Simulation summary

Calculations on a substitutional phosphorus impurity at the oxygen site in magnesium oxide (MgO) (space group Fm-3m) (overall spin moment 1 μB when the defect charge is +2, 2 μB when it is +1) with r2SCAN (remark: one charge is never the lowest (negative U); this method missed its lab check) yield a (+2/+1) thermodynamic transition level above the valence band edge of 0.77 eV and a (+2/+1) thermodynamic transition level below the conduction band edge of 4.92 eV. Calculations on a substitutional oxygen impurity at the phosphorus site in ZB InP (lowest-energy configuration for each charge state) with r2SCAN yield a (+1/0) thermodynamic transition level above the valence band edge of 0.86 eV, a pressure coefficient of ε(+1/0) − EV of 4 meV/GPa and a pressure coefficient of EC − ε(+1/0) of 81 meV/GPa. With HSE06, we obtain for a substitutional boron impurity at the aluminum site in yttrium aluminum nitride (YAl3N4) (space group Cm) (atomically ordered alloy, substitution at the 2a Wyckoff site, 4 neighbouring N atoms, average site–N distance 1.92 Å) (remark: a charge may not be stable; the host's gap may be too narrow) a (0/-1) thermodynamic transition level above the valence band edge of 3.74 eV and a (0/-1) thermodynamic transition level below the conduction band edge of 0.00 eV. Calculations on a substitutional cobalt impurity at the zinc site in wurtzite ZnO with HSE06 (remark: less sure for a partly filled d or f shell; the host's gap may be too narrow; this method missed its lab check) yield a (+1/0) thermodynamic transition level above the valence band edge of 1.09 eV and a (+1/0) thermodynamic transition level below the conduction band edge of 1.45 eV. With r2SCAN, we obtain for N on O's site in amorphous In-Ga-Zn oxide (In:Ga:Zn = 4:2:3) (at an O site originally bonded to Ga at 1.82 Å, Zn at 1.97 Å, Zn at 2.02 Å, In at 2.26 Å) (remark: a learned potential made the glass; not checked against measurements, and a related check on crystals missed; one site in one model) a (+1/-1) thermodynamic transition level above the valence band edge of 0.31 eV. Calculations on a copper interstitial in diamond-cubic Ge with HSE06 + a hydrogenic model with r²SCAN's band mass (remark: an unsure finite-size correction; a lower state may be missing; spin-orbit coupling matters here, and is left out; too shallow, from the light mass at Γ; less sure for a partly filled d or f shell; this method missed its lab check) yield a (+1/0) thermodynamic transition level above the valence band edge of 0.76 eV and a (+1/0) thermodynamic transition level below the conduction band edge of 0.00 eV. As measured, Ge (Fd-3m) has a defect level above the valence band of 0.23 eV (single crystal, for Cu, interstitial, deep donor, DLTS). Calculations on Ti adatom on a freestanding 1T-phase ZrSe2 monolayer with HSE06 (remark: a charge is only barely stable; such values missed their lab check) yield a (0/-1) thermodynamic transition level above the valence band edge of 1.17 eV, a (0/-1) thermodynamic transition level below the conduction band edge of 0.04 eV, a (0/-1) transition level referenced to vacuum of -5.01 eV, a (-1/-2) thermodynamic transition level above the valence band edge of 1.42 eV, a (-1/-2) thermodynamic transition level below the conduction band edge of -0.21 eV and a (-1/-2) transition level referenced to vacuum of -4.76 eV. Calculations on free-standing puckered SnSe ML with Se at one Sn site with HSE06 (remark: depends on the cell's size; the same atoms are lower as another defect; one charge is never the lowest in HSE06 (negative U); such values missed their lab check) yield a (0/-1) thermodynamic transition level above the valence band edge of 0.62 eV, a (0/-1) thermodynamic transition level below the conduction band edge of 0.98 eV and a (0/-1) transition level referenced to vacuum of -4.15 eV. With DD-r²SCAN, we obtain for a hydrogen–vacancy defect pair (H(i)–V(O)) in indium gallium zinc oxide (InGaZnO4) (space group P2/m) (cation-ordered model, O sublattice site surrounded by 1 Ga + 3 In at 2.15 Å on average, spin moment 0 μB at charge +3 and 1 μB at charge +2, higher-energy local minimum at charge +2) (remark: one charge is never the lowest (negative U); the pair isn't bound at some charges; an unsure charge correction) a (+3/+2) thermodynamic transition level above the valence band edge of 3.23 eV and a (+3/+2) thermodynamic transition level below the conduction band edge of 0.86 eV. Calculations on As on Si's site next to a vacancy of O in α-quartz SiO2 (space group P3221) (net spin 1 μB at charge +2 and 0 μB at charge +1, in a metastable form at charge +2) with HSE06 yield a (+2/+1) thermodynamic transition level above the valence band edge of 0.43 eV and a (+2/+1) thermodynamic transition level below the conduction band edge of 7.39 eV. Calculations on Cd on Si's site in alpha-Si3N4 (space group P31c) (on the 6c site with 4 N neighbours at a mean 1.73 Å) with HSE06 (remark: the host's gap may be too narrow) yield a (0/-1) thermodynamic transition level above the valence band edge of 0.79 eV, a (0/-1) thermodynamic transition level below the conduction band edge of 5.34 eV, a (-1/-2) thermodynamic transition level above the valence band edge of 1.46 eV and a (-1/-2) thermodynamic transition level below the conduction band edge of 4.68 eV. With DD-RSH-CAM, we obtain for a boron interstitial in indium aluminum arsenide (In3AlAs4) (space group P-43m) (ordered phase of the alloy) (remark: a charge may not be stable; a lower state may be missing; spin-orbit coupling matters here, and is left out; this method missed its lab check) a (+3/+1) thermodynamic transition level above the valence band edge of 0.13 eV and a (+3/+1) thermodynamic transition level below the conduction band edge of 1.02 eV.